{"formula": "Ti4CN3", "sg": "P4/mmm", "case": "(110) surface plane, 10.6 Å thick film", "xc": "r²SCAN", "vacuum work function [eV]": 3.04}
{"formula": "Nb2CrFe", "sg": "P4/mmm", "case": "(110) surface plane, 4.3 Å thick film", "xc": "GGA-PBEsol", "vacuum work function [eV]": 4.41}
{"formula": "NiAs-type chromium monotelluride", "case": "(11-20) surface plane, 4.0 Å thick film", "xc": "LDA", "vacuum work function [eV]": 4.26}
{"formula": "B20 CoGe", "sg": "P213", "case": "(001) surface, 9.1 Å film", "xc": "GGA-PBE", "vacuum work function [eV]": 4.32}